Computed values

According to r2SCAN meta-GGA, La2Mn2C2N (C2/m) has a mean Bader basin volume (La) of 19.8 Å³, a mean Bader basin volume (Mn) of 10.2 Å³, a mean Bader basin volume (C) of 14.8 Å³ and a mean Bader basin volume (N) of 11.8 Å³.